Computed values

gas-phase dissociation Ga(MeCp)Me → GaMe + MeCp by PBE0-D3(BJ)//ωB97X-D3(BJ) (remark: not checked against measurements) → bond cleavage energy at 0 K 1.22 eV
intermediate in the aqueous cleavage of the Si-O bond of SiH-O at a corner of the cage Si4O6, whose other corners bear H (a cluster model of hydrogen silsesquioxane) by acid hydrolysis with H3O⁺, 3 further explicit waters, etchant at 1 mol/L, associative path; at this point: adduct by ωB97M-V/SMD//B3LYP-D4 → Wiberg bond order between the central Si and the leaving O 0.52, intrinsic atomic orbital (IAO) charge on the Si center 1.59 e, IAO charge on the leaving O -0.99 e
clean TiN(100), reaction HfCp2Cl2 → Hf(C5H5)Cl2* + C5H5* (HfCp2Cl2 = dichlorobis(cyclopentadienyl)hafnium), supercell area of 1.16 nm² by r²SCAN+rVV10 (remark: not checked against measurements) → E(adsorbed products) − E(separated reactants), with the surface annealed -2.23 eV
cubic AlAu2Hf3 (Fd-3m), structure optimized with r2SCAN by LAK + Boltzmann transport with a constant mean free path (remark: the same calculation in r2SCAN missed its lab check) → ordinary R_H at 295 K (low-field limit, negative if electron-like) -0.141 ×10⁻¹⁰ m³/C
oxygen transfer from adsorbed HCO to the Si-terminated (10-11) surface of hexagonal MoSi2 to form adsorbed CH by r²SCAN+rVV10//rev-vdW-DF2 (remark: not checked against measurements) → ΔE_r (each adsorbed species calculated separately) -1.22 eV
amorphous In-Ga mixed oxide with a molar In-to-Ga ratio of 2:1, In atom (with a share of the trapped electrons; neighbours O at 2.14, 2.19, 2.31 and 2.36 Å; nearest metal In at 2.84 Å; 1.7 Å from the defect) at an O vacancy (charge 0; the missing O was bonded to 2 In and 1 Ga; nearest metals In at 1.7 Å, In at 1.7 Å, Ga at 2.6 Å, Ga at 3.1 Å and Ga at 3.3 Å) by DFT (r2SCAN) (remark: such values missed their lab check, which had only other elements; a learned potential made the glass; it may ionize in a larger cell) → ¹¹⁵In quadrupolar coupling constant C_Q -295 MHz, quadrupolar asymmetry parameter η_Q 0.29
bare Ir(111), surface Ir atom (bonded to H and 9 Ir; 0.1 Å above the adsorbate-free surface's top heavy atom) beside reacted HBr (split into Br (on Ir) and H (on Ir)), coverage 0.98 per nm² by PBEsol ΔSCF on r²SCAN+rVV10 geometries (remark: other products may be lower) → Ir 4f7/2 binding energy (referenced to the Fermi level, calibrated to one measured line) 60.51 eV, Ir 4f7/2 core-level shift with respect to the substrate line -0.30 eV
InAs (F-43m), twin lamella three spacings thick on (111), both faces together by HSE06 on r²SCAN geometries (remark: the cell has little or no gap) → change in electron potential energy across the fault in the direction of the cation face 0.027 eV
amorphous In-Ga-Zn-O (In:Ga:Zn = 3:1:1), In atom (with a share of the trapped electrons; neighbours O at 2.12, 2.12, 2.23, 2.33 and 2.64 Å; nearest metal In at 2.78 Å; 3.52 Å from the defect) at interstitial H (charge -1; as a hydroxyl; nearest metals Zn at 2.5 Å, Ga at 2.5 Å, Zn at 2.5 Å, In at 2.6 Å and In at 2.8 Å) by DFT (r2SCAN) (remark: a learned potential made the glass; it may ionize in a larger cell; metals trap two of the electrons, and in HSE06 such forms are almost never as stable as charge +1; includes a lasting rearrangement of the glass) → defect-induced increase in the s-electron population of the atom's sphere 0.12
a free-standing (010) film of 6 cation layers cut from monoclinic (P21/c) ZrO2, with 2 NH3 taken up on each face per 27 Å² cell by LDA on r²SCAN+rVV10 geometries (remark: not checked against measurements) → surface formation energy (mean of both faces, relative to the crystal and free NH3 at 0 K) 0.3 J/m^2, total energy referenced to the bulk monoclinic (P21/c) crystal and isolated NH3 molecules at T = 0 K 90.9 meV per cation, E_ads per NH3 on the clean slab (negative if exothermic) -1.049 eV
ZrSi2 (Cmcm), Zr on Si's site paired with one Si vacancy by DFT (r2SCAN) (remark: not checked against measurements; a lower path may exist) → a-axis migration volume 7.1 Å³, ν_0 (Vineyard), a-axis hop 51 THz, magnitude of the imaginary frequency at the saddle point for migration along a 4.0 THz
HF/In2O3(111) (bixbyite phase, coverage 1.7 nm⁻², clean starting surface), cell area 1.78 nm² by r²SCAN+rVV10 → vacuum level shift relative to the unmodified surface, referenced to the electrostatic potential deep in the slab -0.34 eV
zinc-blende Si0.5Ge0.5, H–B complex (H_i–B_Ge), an ordered alloy, charge 0, C3v symmetry, local vibrational mode: the 3rd highest of 6 by HSE06 at r²SCAN's lattice → harmonic frequency calculated in the 64-atom host supercell with one k-point 559 cm^-1
amorphous Ga-Zn mixed oxide with a molar Ga-to-Zn ratio of 1:2, O atom (bonded to 4 Zn at 1.93 to 2.02 Å), defect-free quenched configuration #2 by r²SCAN with semicore states (remark: such values missed their lab check; a learned potential made the glass) → ¹⁷O NMR quadrupolar coupling parameter C_Q -2.50 MHz
low-density amorphous InGaZnO4 (5.53 g/cm³), O atom (bonded to 2 In and 1 Ga; 3.45 Å from the defect) at an O vacancy holding two H (charge 0; as two H on metals; the missing O was bonded to 4 In; nearest metals In at 2.1 Å, In at 2.3 Å, In at 2.3 Å, In at 2.5 Å and Zn at 3.5 Å) by DFT (r2SCAN) (remark: such values missed their lab check; a learned potential made the glass; the structure isn't a minimum in HSE06) → ¹⁷O NMR quadrupolar coupling parameter C_Q 5.10 MHz, quadrupolar asymmetry parameter η_Q 0.05
bare (110)-oriented molybdenum surface, ordered monolayer of the alcohol C18H38O (R-OH → RO* + ½ H2, R = octadecyl), surface density 3.58 molecules per nm², 1 in each cell by optB88-vdW on rev-vdW-DF2 geometries (remark: not checked against measurements) → energy of reaction per attached molecule starting from the unfunctionalised substrate and the gas (negative if downhill) -3.84 eV
single Cu adatom on a pseudomorphic two-layer Ni film on Cu(111) by DFT (PBEsol) (remark: the added element's arrangement is assumed) → minimum adatom–Ni distance in the ground-state adsorption geometry 2.33 Å, vertical adatom height in the most favourable adsorption site, referenced to the clean surface's outermost atom 1.77 Å, net Bader charge at the lowest-energy adsorption site 0.07 e, absolute Hirshfeld spin moment of the adatom at its most stable site 0.03 Bohr magnetons, ΔE_hcp-fcc 0.021 eV
SiCl4 adsorbed on amorphous SiO2 with 2.1 OSiMe3 and 2.1 OH per nm², coverage 0.69 per nm², intact by r²SCAN+rVV10 (remark: one small patch, and a learned potential made the glass) → Bader charge on the adsorbate (net, positive for electron loss) 0.01 e, adsorption-induced vacuum level shift 0.09 eV
a-HfO2 with a surface OH coverage of 6.7 per nm², reaction O-H* + HfCp2Me2 → O-Hf(C5H5)Me2* + CpH (HfCp2Me2 = bis(cyclopentadienyl)dimethylhafnium) at a full inhibitor layer of trimethoxy(propyl)silane (bound by Si(nPr)(OMe)3 + H* → SiC5H13O2* + CH4O; 2.5 per nm²), less one molecule per cell,, at a gas pressure of 10 Pa, in a 1.19 nm² simulation cell by transition-state theory on optB88-vdW//r²SCAN+rVV10 (remark: not checked against measurements; from a constrained structure, not a true saddle; one patch of a glass that a learned potential made; with estimated vibrations) → log10 of the net turnover frequency in s⁻¹ at 150 °C, neglecting competing reactions -21.3, log10 of the net turnover frequency in s⁻¹ at 250 °C, neglecting competing reactions -17.4, log10 of the net turnover frequency in s⁻¹ at 350 °C, neglecting competing reactions -15.0
reaction Ru(dmbd)(CO)* → Ru(CO)* + dmbd* on Ru(0001), dmbd: 2,3-dimethylbutadiene by r²SCAN+rVV10//rev-vdW-DF2 (remark: the same calculation in rev-vdW-DF2 missed its lab check; no saddle, as the path falls straight to the products) → energy of the highest point on the proposed path relative to the adsorbed reactant 0.67 eV
Hf(NH3)* dissociation to Hf(NH2)* + H* on the HfN(100) surface exposing both Hf and N by rev-vdW-DF2 (remark: the program warned about an electronic state; the barrier may be too low, as DFT didn't follow the whole path) → stretched N-H bond length in the TS geometry (bond breaking) 1.30 Å, ν_imag of the transition state (magnitude, slab frozen) 1197 cm^-1, net adsorbate charge at the transition state from Bader analysis 0.21 e, ZPE difference between transition state and initial state -0.17 eV
Si(CH3)3 on the Al-terminated (001) surface of θ-phase CuAl2 by rev-vdW-DF2 (remark: this method missed its lab check) → formation energy w.r.t. CH4(g) + SiH4(g) + H2(g) 0.27 eV
OZn, Ni interstitial (Ni_i) by r²SCAN with HSE06 band edges (remark: a lower state may be missing; a charge may not be stable) → zero-phonon line energy E_ZPL for capture of a hole by the defect with charge +1 2.08 eV, relaxation energy for hole capture in charge state +1 1.71 eV, ⟨ħω⟩ (h⁺ capture, initial q = +1) 16 meV, lower limit of the Huang-Rhys parameter for hole capture at q = +1 106.9, classical barrier ΔE_b for non-radiative hole capture in the +1 charge state 0.02 eV
Ni/Si-terminated NiSi(111) with adsorbed cyclo-C(CH2CH3)(SiI3)CHCHCHCH by rev-vdW-DF2 → d(C_ads–Si_surf), shortest 1.90 Å, d(C_ads–Ni_surf), shortest 2.15 Å, maximum C-C bond length within the adsorbate 1.55 Å, length of the C–Si bond in the adsorbed state 2.00 Å, r_max(Si–I), adsorbate-internal bonds 2.50 Å